Q: What does r2SCAN give for Ge substituting for Sn (Ge_Sn) in Ba3ScSn2O9 (space group No. 164) (1 out of 6)?
A: The a-axis lattice constant is 5.835 Å, the c is 7.150 Å, the avg. dopant–NN distance (6 neighbors) is 1.933 Å and the relative change in mean atomic volume is -1.763 %.

Task: estimate the r2SCAN result for the MnNi3Ga2(10-10) surface (space group No. 164) (7.0 Å thick).
Answer: DOS within ~0.2 eV of EF 0.507 states/eV per atom, electron spin polarization in an energy window around EF -10.41 % and maximum site-projected spin moment 3.825 μB

Q: What does PBEsol give for the CdHg4SSe4(010) surface (space group No. 44) (8.6 Å thick)?
A: The electron affinity (EA) is 4.7 eV.

Task: estimate the PBEsol+D3(BJ) result for RbPbAs (space group No. 186).
Answer: calculated maximum bandgap in the neighbourhood of the Fermi energy 0.498 eV and calculated highest occupied to lowest unoccupied eigenvalue gap 0.498 eV

Q: What does MACE-MPA-0 (machine-learned potential) give for Na4PtO4 (space group No. 87)?
A: The atomic volume is 14 A^3/atom.

Q: What does HSE06 give for the (001) surface of Si (silicon) (space group No. 12) (H-passivated thin film, t = 12.5 Å)?
A: The calculated Eg^dir is 1.272 eV and the γ (relative to bulk and molecular H2) is 0.080 J/m^2.
Measurements on bulk Si (diamond, Fd-3m) find a smallest direct gap of 3.4 eV (approximate).

Q: What does r2SCAN give for W16Ge4GaSi27 (space group I4mm)?
A: The DOS within ~0.4 eV of EF is 0.159 states/eV per atom.

Task: estimate the PBEsol result for a thin (100)-oriented layer of MnCoSn4 (~10 Å thick, outermost Sn replaced by Al).
Answer: magnetization M 0.5 Bohr magnetons per atom